When ZnPdO2 (P42/mmc) is calculated with HSE06, the theoretical minimum direct band gap is 2.54 eV, the theoretical Eg^SOC is 2.03 eV, the calculated density is 6.92 g/cm^3 and the decomposition energy (negative if stable) is 41 meV/atom.

We ran HSE06 on Y3BiS6 (yttrium bismuth sulfide) (C2/m) and found that its theoretical minimum direct band gap is 2.51 eV.

We ran HSE06 on SnWO4 (P21/c) and found that its theoretical minimum direct band gap is 3.17 eV and its theoretical Eg^SOC is 3.10 eV. In the lab, SnWO4 (β, P213) shows an optical gap of 2.91 eV (powder, microcubes). In the lab, SnWO4 (β, cubic, P213) shows a band gap of 2.6 eV.

We ran r2SCAN on Na2La2V2SiO10 (I4/mmm) and found that its theoretical minimum direct band gap is 1.01 eV.

When TeSe5 (C2) is calculated with HSE06, the theoretical minimum direct band gap is 1.49 eV and the theoretical Eg^SOC is 1.32 eV.

When InAs3O6 (P-1) is calculated with HSE06, the theoretical minimum direct band gap is 4.40 eV, the theoretical Eg^SOC is 4.36 eV, the calculated density is 3.93 g/cm^3 and the decomposition energy (negative if stable) is 80 meV/atom.

When Sr11P6O2 (P-4m2) is calculated with HSE06, the theoretical minimum direct band gap is 1.60 eV.

We ran HSE06 on Ca4(CN2)N2 (Pnma) and found that its theoretical minimum direct band gap is 2.88 eV, its calculated density is 2.68 g/cm^3 and its decomposition energy (negative if stable) is -9 meV/atom.

When CsIn8As7Te2 (P-4m2) is calculated with HSE06, the theoretical minimum direct band gap is 0.51 eV and the theoretical Eg^SOC is 0.43 eV.

When ZnBeSi2N4 (Pc) is calculated with HSE06, the theoretical minimum direct band gap is 6.15 eV, the calculated density is 4.17 g/cm^3 and the decomposition energy (negative if stable) is 34 meV/atom.

When AgScTe2 (silver scandium telluride) (P3m1) is calculated with HSE06, the theoretical minimum direct band gap is 1.80 eV.

We ran r2SCAN+D4 on Cd2GeI6 (P-3m1) and found that its theoretical minimum direct band gap is 2.63 eV.

We ran r2SCANh on Cs3K(TeO3)2 (P321) and found that its theoretical minimum direct band gap is 4.79 eV, its calculated density is 4.51 g/cm^3 and its decomposition energy (negative if stable) is 17 meV/atom.

When Ba2MnWO8 (barium manganese tungsten oxide) (I-4) is calculated with HSE06, the theoretical minimum direct band gap is 2.16 eV.

When LiHgZn3InS6 (C2) is calculated with HSE06, the theoretical minimum direct band gap is 2.60 eV and the theoretical Eg^SOC is 2.58 eV.

When Gd3InO6 (R-3) is calculated with HSE06, the theoretical minimum direct band gap is 5.21 eV and the theoretical Eg^SOC is 4.97 eV.

We ran HSE06 on Li4ZnTeO6 (Fdd2) and found that its theoretical minimum direct band gap is 5.10 eV, its calculated density is 4.71 g/cm^3 and its decomposition energy (negative if stable) is -5 meV/atom.

When Bi8In3RuTa3WO28 (P1) is calculated with HSE06, the theoretical minimum direct band gap is 1.53 eV, the theoretical Eg^SOC is 1.32 eV, the calculated density is 8.70 g/cm^3 and the decomposition energy (negative if stable) is 47 meV/atom.

We ran HSE06 on Cs3Rb2AgP2 (cesium rubidium silver phosphide) (P63/mmc) and found that its theoretical minimum direct band gap is 1.14 eV and its theoretical Eg^SOC is 0.79 eV.

When Gd15TiO24 (gadolinium titanium oxide) (R-3) is calculated with HSE06, the theoretical minimum direct band gap is 2.48 eV and the theoretical Eg^SOC is 2.38 eV.

We ran HSE06 on Cs3O(PF6) (P4/mbm) and found that its theoretical minimum direct band gap is 2.08 eV.

When NbReO6 (niobium rhenium oxide) (R3m) is calculated with HSEsol, the theoretical minimum direct band gap is 2.84 eV, the theoretical Eg^SOC is 2.71 eV, the calculated density is 5.62 g/cm^3 and the decomposition energy (negative if stable) is 2 meV/atom.

When AgZn2InS4 (silver zinc indium sulfide) (Pmn21) is calculated with HSE06, the theoretical minimum direct band gap is 2.27 eV, the calculated density is 4.50 g/cm^3 and the decomposition energy (negative if stable) is 13 meV/atom.

We ran HSE06 on 4H-indium monoarsenide and found that its theoretical minimum direct band gap is 0.45 eV and its theoretical Eg^SOC is 0.32 eV. When InAs (F-43m) is measured, the band gap is 0.35 eV (298 K).

We ran HSE06 on RbAgIn2O4 (rubidium silver indium oxide) (P-3m1) and found that its theoretical minimum direct band gap is 3.13 eV and its theoretical Eg^SOC is 2.17 eV.

When calcium yttrium aluminate (CaYAlO4) (I4mm) is calculated with HSE06, the theoretical minimum direct band gap is 5.75 eV.

When TlBa6Ru2Nb3O18 (P-3m1) is calculated with HSE06, the theoretical minimum direct band gap is 1.06 eV.

When HfIrCuSn (F-43m) is calculated with r2SCAN, the theoretical minimum direct band gap is 0.94 eV.

When CuMg2O3 (copper magnesium oxide) (P4/nmm) is calculated with r2SCAN+U+rVV10, the theoretical minimum direct band gap is 1.13 eV.

We ran HSE06 on Li2ZnSnSe2S2 (Pc) and found that its theoretical minimum direct band gap is 2.95 eV and its theoretical Eg^SOC is 2.87 eV.

We ran HSE06 on LiSr2TiN3 (P4/nmm) and found that its theoretical minimum direct band gap is 0.53 eV.

We ran r2SCAN on Li4CaW3O12 (lithium calcium tungsten oxide) (P2/c) and found that its theoretical minimum direct band gap is 4.16 eV.